When acetylacetone (enol) adsorbed on non-crystalline SiO2 with 4.1 surface OH groups per square nanometer (1.45 nm² surface unit cell) is calculated with r2SCAN+rVV10 (remark: one patch of a glass that a learned potential made; the slab has a lower form), the change in the cell's dipole moment on adsorption (positive if its positive end points outward) is 0.11 e Å, the zero-point correction to the adsorption energy, ΔE_ZPE is 0.05 eV and the adsorption entropy ΔS_ads at 250 °C and 1 bar, harmonic approximation is -190 J/(mol K). When bond scission in a free AlCl(OH) molecule to form AlCl and OH is calculated with r2SCAN-D4//ωB97X-D3(BJ) (remark: not checked against measurements), the BDE at 0 K is 3.62 eV. We ran a collision-limit estimate on r2SCAN-D4//PBE0-D3(BJ) on the gas-phase reaction Te(NCO)2 → Te(NCO) + NCO (remark: not checked against measurements) and found that its log10 k_∞ (s⁻¹), upper bound, 200 °C is -8.0, its log10 k_∞ (s⁻¹), upper bound, 300 °C is -3.4 and its log10 k_∞ (s⁻¹), upper bound, 400 °C is -0.2. We ran ωB97M-V//PBE0-D3(BJ) on the gas-phase reaction AlH2(CF3) → AlH2 + CF3 (remark: not checked against measurements) and found that its BDE at 298 K is 344.0 kJ mol⁻¹, its Gibbs free energy of reaction at 298 K and 1 bar is 302 kJ mol⁻¹, its Gibbs free energy of reaction at 500 K and 1 bar is 272 kJ mol⁻¹ and its Gibbs free energy of reaction at 700 K and 1 bar is 243 kJ mol⁻¹. When the S-vacancy pair (S_{Si}–Vac_{Si}) in diamond cubic Si (space group Fd-3m) (total spin moment of 1 μB in the +1 charge state and 0 μB in the 0 charge state) is calculated with DFT-HSE06 (remark: the spin is unsure; other motions may carry the capture; such barriers missed their lab check, and real ones can be far lower), the Marcus-theory energy barrier to electron capture, initial charge +1 is 0.07 eV. We ran DFT-r2SCAN on an Os-for-Ga substitution (Os_{Ga}) in InGaZnO4 (space group P2/m) (ordered cation distribution, stable (not metastable) configuration for each charge state) (remark: the spin is unsure; not checked against measurements) and found that its double donor level (2+/1+) above E_v is 1.22 eV, its pressure coefficient of ε(+2/+1) − E_V is -22 meV/GPa and its pressure coefficient of E_C − ε(+2/+1) is 41 meV/GPa. We ran HSE06//r2SCAN+rVV10 on the removal of one surface atom as H2O(g) on initially bare monoclinic HfO2(-111), after adsorbing 6.9 HBr per nm² (1.31 nm² cell) (remark: not checked against measurements; a rebuilt layer, which a real surface needn't reach; an upper bound) and found that its energy of removal at the most favourable site found, using surface ligands where any are needed is 0.87 eV. When β-MgAgSb (r2SCAN-relaxed structure) is calculated with DFT-PBEsol, the areal ballistic conductance for transport normal to the (001) plane is 0.133 ×10¹⁵ S/m², the areal ballistic conductance for transport normal to the (100) plane is 0.151 ×10¹⁵ S/m², the areal ballistic conductance for transport normal to the (110) plane is 0.165 ×10¹⁵ S/m², the areal ballistic conductance for transport normal to the (101) plane is 0.158 ×10¹⁵ S/m² and the areal ballistic conductance for transport normal to the (111) plane is 0.165 ×10¹⁵ S/m². We ran r2SCAN-D4/SMD//B3LYP-D4 with 12 explicit outer waters on aqueous dissociation ([HfCl(OH)(H2O)6]^2+ = [HfCl(OH)2(H2O)4]^+ + H2O + H^+) (remark: the same calculation in ωB97M-V/SMD missed its lab check; the method's mean absolute error on like measurements is 2.6 log units) and found that its dissociation constant (pKa, 25 °C) is -1.4. We ran HSE06-D3(BJ)//r2SCAN+rVV10 on the reaction N-MoCl4* + NH3 → N-MoCl3(NH2)* + HCl (co-reactant's ligand exchange; following N-H* + MoCl5 → N-MoCl4* + HCl; the grafted Mo is bonded to one N of the surface; one surface proton has also moved) on β-Si3N4(0001) surface with 6.0 NH2/nm² and 6.0 NH/nm² (surface cell area 1.50 nm²) (remark: not checked against measurements) and found that its adsorption energy before reaction (negative if bound) is -0.83 eV. When F migration by the interstitial mechanism in MgO (space group Fm-3m) (path: the lowest for long-range travel, charge +1) is calculated with DFT-r2SCAN (remark: a rival form or path lies close; not checked against measurements), the migration barrier at a hydrostatic volumetric strain of -1.5% is 2.268 eV, the migration barrier at a hydrostatic volumetric strain of +1.5% is 2.251 eV, the lowest migration barrier over all orientations under -2% biaxial strain in the (001) plane is 2.143 eV, the lowest migration barrier over all orientations under +2% biaxial strain in the (001) plane is 2.056 eV, the minimum hopping barrier among orientations at ε = -1% under uniaxial stress σ ∥ [110] is 2.275 eV and the minimum hopping barrier among orientations at ε = +1% under uniaxial stress σ ∥ [110] is 2.192 eV. We ran DFT-HSE06 on the N-vacancy pair (N_{O}–Vac_{O}) in θ-Al2O3 (in the lowest-energy configuration along its migration path) (remark: a rival form or path lies close; not checked against measurements) and found that its lowest eigenvalue of the elastic dipole tensor in charge state +1, with the Fermi level at the VBM (positive for lattice expansion) is 1.0 eV, its median eigenvalue of P_ij for q = +1 and E_F = E_v (positive = lattice expansion) is 3.6 eV and its P_1 in the +1 charge state for E_F = E_v (elastic dipole principal values ordered P_1 ≥ P_2 ≥ P_3, positive for dilatation of the crystal) is 9.2 eV. We ran RPBE//rev-vdW-DF2 on Ru(cyclo[C(C(CH3)2)CHCHC(CH3)CHCH]) adsorbed on Ru(0001) (remark: the same calculation in rev-vdW-DF2 missed its lab check) and found that its formation energy relative to Ru(s), CH4(g) and H2(g) is 11.54 eV. We ran DFT-PBEsol on adsorbed H* on the (100) facet of Cu (space group Fm-3m) ((9 -1 1) vicinal without reconstruction, 11.4 Å wide terraces separated by steps running along [011], step-bound H with bonds to 2 edge Cu and 2 terrace Cu, H–H spacing 7.6 Å along the step) (remark: not checked against measurements) and found that its relative energy ΔE with respect to the most favorable terrace site is 0.07 eV. When randomly placed interstitial C atoms in WSi2 (space group I4/mmm) (3.2 per 100 lattice sites) is calculated with DFT-PBEsol (remark: the interstitials may not be on their most stable site), the typical d_NN(C–C) is 4.01 Å, the typical separation of C from its nearest W neighbour is 2.04 Å, the typical separation of C from its nearest Si neighbour is 1.84 Å, the typical d_NN(W–W) is 3.18 Å, the typical separation of W from its nearest Si neighbour is 2.58 Å and the typical d_NN(Si–Si) is 2.59 Å. We ran scalar-relativistic CCSD(T) on an isolated pair of neutral Tc and Te atoms (lowest electronic state found, relative to the separate atoms) (remark: not checked against measurements) and found that its E_int at R = 0.35 Å is 8632.7 eV, its E_int at R = 0.4 Å is 5942.4 eV, its E_int at R = 0.45 Å is 4281.6 eV, its E_int at R = 0.5 Å is 3186.7 eV, its E_int at R = 0.6 Å is 1828.8 eV and its E_int at R = 0.7 Å is 1053.9 eV. We ran DFT-r2SCAN on an O atom (bonded to 3 In at 2.04 to 2.13 Å) in amorphous In-Ga-Zn oxide (In:Ga:Zn = 2:2:1) (defect-free, quenched sample 4) (remark: such values missed their lab check; a learned potential made the glass) and found that its ¹⁷O C_Q is 3.88 MHz and its EFG asymmetry parameter η is 0.81. We ran r2SCAN on r2SCAN+rVV10 geometries on a C atom (in C10H14CuO4; bonded to 3 H and C, and to Mo of the surface) of the adsorbed product of the step Cu(acac)2 → Cu(acac)* + acac* on bare Mo(110) (coverage 0.89 per nm²) (remark: the product may have lower forms) and found that its ground-state q_Bader(C) is -0.11 e, its Bader atomic charge q(C) in the core-hole final state, hole charge counted is -1.12 e and its increase in the adsorbate's Bader electron population with the core hole (an overestimate of the charge transfer) is 0.73. We ran PBE0-D3(BJ)/SMD//B3LYP-D4 on Si–O bond scission by HF2⁻(aq) in the As-doped oxide cluster model SiF3-OAs(OH)2 (3 added explicit waters, c(etchant) = 1 mol/L, along the associative path) (remark: this method missed its lab check; in ωB97M-V/SMD it lies below a neighboring minimum, so is no barrier from that side) and found that its Gibbs free energy of the fifth transition state (3 H transfers) relative to the separated reactants at 25 °C is -19.1 kJ mol⁻¹. When TiBr/TiN(100) with mixed N/Ti termination is calculated with RPBE//rev-vdW-DF2 (remark: the same calculation in rev-vdW-DF2 missed its lab check), the formation energy relative to Ti(s), HBr(g) and H2(g) is -0.17 eV. We ran transition-state theory on r2SCAN+rVV10 on the reaction Si-H + HF → Si-F + H2 of one molecule with one Si-H bond in hydrogenated amorphous silicon carbon nitride (SiCN:H) with 21 at.% H (model composition Si46N32C26H28) (local environment of one 1.49 Å bond selected for an energetically low transition state: target Si linked to 1 H, 1 N and 2 C, outgoing H to 1 Si) (remark: not checked against measurements; the glass is a bond-switching model; other bonds change too; this glass's gap and easiest reactions may be those of defects; the highest of 2 saddles; a higher saddle may lie on the way; no tunnelling or back reaction) and found that its log10 of the rate constant in s⁻¹ from the pre-reaction complex at 400 °C is 7.9, its log10 of the reaction rate per bond in s⁻¹ at 400 °C, in equilibrium with the gas at 1 bar is 4.0, its log10 of the rate constant in s⁻¹ from the pre-reaction complex at 900 °C is 10.0 and its log10 of the reaction rate per bond in s⁻¹ at 900 °C, in equilibrium with the gas at 1 bar is 4.8. When the gas-phase reaction [Zr(SMe)4]2 → 2 Zr(SMe)4 is calculated with ωB97M(2)//PBE0-D3(BJ) (remark: not checked against measurements), the ΔH_diss at 298 K is 207.8 kJ mol⁻¹. We ran LAK on r2SCAN geometries on antimony-doped Si3Ge (P-4m2) containing 2.5×10²⁰ cm⁻³ of substitutional Sb_Ge (2.08% of that sublattice) (periodically doped ordered alloy, neutral impurities, r2SCAN cell parameters from before doping, excluding SOC) (remark: not checked against measurements) and found that its doping-induced valence band edge shift (aligned at the host cores) is -0.013 eV, its valence-band-edge spectral weight after doping is 99 %, its projection of the VBM state onto Sb is 0.7 %, its change in CBM energy due to doping, with the host atom cores as reference is -0.051 eV, its retained spectral weight at the conduction band minimum (CBM) is 98 % and its atom-projected weight of Sb at the conduction band edge E_C is 3.0 %. When the reactant complex of the gas-phase oxidative addition Pt(CH3)2 + CH3OH → PtH(CH3O)(CH3)2 (singlet) is calculated with ωB97X-D3(BJ), the length of the O–H bond that is cleaved in the reaction is 0.97 Å, the O-H Mayer bond order (bond broken by the reaction) is 0.95, the Pt-O internuclear distance for the bond formed in going from reactants to products is 2.25 Å, the Pt-O Mayer bond order (bond formed by the reaction) is 0.21, the Pt-H internuclear distance for the bond formed in going from reactants to products is 2.69 Å and the Pt-H Mayer bond order (bond formed by the reaction) is 0.00. When the dissociative (e,2e) reaction of gas-phase TiOBr2 leading to neutral TiOBr and the Br⁺ ion is calculated with CCSD(T)//ωB97X-D3(BJ) (remark: not checked against measurements; some of this molecule's thresholds have a large triples correction), the thermochemical threshold E_th(0 K) is 15.73 eV. When the Ca + Co system (two neutral atoms in free space) (lowest-energy spin-unrestricted solution found) is calculated with scalar-relativistic r2SCAN, the number of unpaired electrons (n_α − n_β) at r = 0.2 Å is 3, the number of unpaired electrons (n_α − n_β) at r = 0.25 Å is 1, the number of unpaired electrons (n_α − n_β) at r = 0.3 Å is 1, the number of unpaired electrons (n_α − n_β) at r = 0.35 Å is 1, the number of unpaired electrons (n_α − n_β) at r = 0.4 Å is 3 and the number of unpaired electrons (n_α − n_β) at r = 0.45 Å is 3. We ran r2SCAN+rVV10 on a single Cs atom on free-standing graphene with a V4 pore formed by removing a C atom together with its three nearest neighbours, 6 rim atoms each capped by one H (remark: not checked against measurements) and found that its energy barrier for passing through the monolayer from the landing site is 3.24 eV. We ran PBEsol on r2SCAN+rVV10 geometries on Zn_Al at the 180° (11-20) domain wall in wurtzite AlN ((11-20) armchair IDB, defect in the -1 charge state, 107 Å² of wall per defect, wall constrained to stay flat while moving) (remark: not checked against measurements; uncorrected for its images' field, which can attract the wall) and found that its barrier to the wall stepping through the defect in the more favourable direction is 1.800 eV, its migration barrier for the domain-wall step through the defect, harder direction is 1.800 eV, its maximum cumulative energy rise as the domain wall passes the defect, easier direction is 1.934 eV and its largest overall uphill energy for the domain wall to get past the defect, harder of the two directions is 1.934 eV. When the reaction Ir(CH2CHCH2)* → Ir(CH2CCH2)* + H* on Ir(111) is calculated with harmonic transition-state theory on optB88-vdW//rev-vdW-DF2 (remark: the same calculation in rev-vdW-DF2 missed its lab check on barriers), the log10 of the forward rate constant in s⁻¹ at 200 °C is 2.0, the log10 of the forward rate constant in s⁻¹ at 300 °C is 3.8, the log10 of the forward rate constant in s⁻¹ at 400 °C is 5.0 and the 300 °C reverse rate constant per site at unit coverages, log10(k/s⁻¹) is 7.0. When polar orthorhombic ZrO2 (Pca21) with clustered Ce dopants on 12.5% of the cation sites (stress-free conditions, Zr28Ce4O64 computational cell, 32 formula units reversing polarization by the lowest-barrier unconstrained path located) is calculated with r2SCAN+rVV10 (remark: not checked against measurements), the activation barrier for ferroelectric switching is 20.5 meV per formula unit. When the gas-phase dissociative electron attachment e⁻ + BH2Ph → BH2⁻ + Ph is calculated with B2GP-PLYP-D3(BJ)//ωB97X-D3(BJ) (remark: not checked against measurements; a ground state's spin is unsure), the thermochemical threshold E_th(0 K) is 4.98 eV. When one Ne atom in amorphous ZrO2 (at one cell's bottleneck, in a ring of 4 Zr and 4 O atoms, centred 1.56 Å from the nearest atom of the undisturbed glass, closest contact Ne to O 2.07 Å) is calculated with transition-state theory on r2SCAN+rVV10 (remark: not checked against measurements; a learned potential made the glass; uncertain by an order of magnitude or more; a real film may be far more permeable), the cell-specific log10 permeability (mol/(m s Pa), dilute gas, T = 25 °C) is -57.6, the cell-specific log10 permeability (mol/(m s Pa), dilute gas, T = 200 °C) is -41.5 and the cell-specific log10 permeability (mol/(m s Pa), dilute gas, T = 400 °C) is -33.4.